DFT results

Within HSE06 on r2SCAN geometries, a Zn atom (bonded to 4 O; 3.89 Å from the defect) at an O vacancy holding one H (charge -1; as H on metal; the missing O was bonded to 2 In and 2 Zn; nearest metals In at 1.7 Å, Zn at 1.9 Å, In at 2.1 Å, Zn at 2.4 Å and Ga at 3.4 Å) in InGaZnO₄ quenched into the amorphous state at 3 K ps⁻¹ (remark: such values missed their lab check; a learned potential made the glass; it may ionize in a larger cell; metals trap two of the electrons, and in HSE06 such forms are almost never as stable as charge +1) is found to have a nuclear quadrupole coupling constant C_Q of ⁶⁷Zn of 12.7 MHz.
A Zn atom (bonded to 4 O at 1.96 to 2.15 Å) in non-crystalline In-Zn oxide of metal composition In:Zn = 1:3 (defect-free, quenched sample 5) was studied in HSE06 on r2SCAN geometries (remark: such values missed their lab check; a learned potential made the glass), where its nuclear quadrupole coupling constant C_Q of ⁶⁷Zn equals 22.1 MHz.